DFT results

formula & system & functional & remark & log10(kd/s⁻¹) for desorption at 200 °C & log10(kd/s⁻¹) for desorption at 300 °C & log10(kd/s⁻¹) for desorption at 400 °C \\
\hline
SiI3N(CH3)2 on the Si-terminated C49-TiSi2(021) surface (a < c < b) & - & detailed balance with unit sticking on rev-vdW-DF2 & this method missed its lab check on binding energies; some starts fell apart, so it may be short-lived & 9.6 & 11.1 & 12.1 \\
MeCpH adsorbed on Sc/Si-terminated ScSi(010) (axes c < a < b) & MeCpH: 1-methylcyclopentadiene & detailed balance with unit sticking on optB88-vdW//rev-vdW-DF2 & the same calculation in rev-vdW-DF2 missed its lab check on binding energies & 1.5 & 4.4 & 6.4 \\
CO adsorbate on Si-terminated RhSi(011) with the MnP structure (lattice axes b < a < c) & - & detailed balance with unit sticking on rev-vdW-DF2 & this method missed its lab check on binding energies & 3.1 & 5.3 & 6.9 \\
O2 adspecies on the Si termination of NiSi2(111) & - & detailed balance with unit sticking on RPBE//rev-vdW-DF2 & the same calculation in rev-vdW-DF2 missed its lab check on binding energies; some starts fell apart, so it may be short-lived & 1.4 & 3.8 & 5.4 \\
adsorbed CH3CH2OH on W(110) & - & detailed balance with unit sticking on rev-vdW-DF2 & this method missed its lab check on binding energies & 6.6 & 8.3 & 9.4 \\
cyclo[CH2CH2CH2CHCH] adsorbed on Al-terminated Al3Ti(110) & - & detailed balance with unit sticking on optB88-vdW//rev-vdW-DF2 & the same calculation in rev-vdW-DF2 missed its lab check on binding energies & 10.5 & 11.4 & 12.0 \\
adsorbed CH3CHCH2 on Cu(111) & - & detailed balance with unit sticking on optB88-vdW//rev-vdW-DF2 & the same calculation in rev-vdW-DF2 missed its lab check on binding energies & 11.8 & 12.5 & 13.0 \\
NbCl5 adspecies on the Si termination of NbSi2(10-12) & - & detailed balance with unit sticking on RPBE//rev-vdW-DF2 & the same calculation in rev-vdW-DF2 missed its lab check on binding energies & 10.1 & 11.5 & 12.5 \\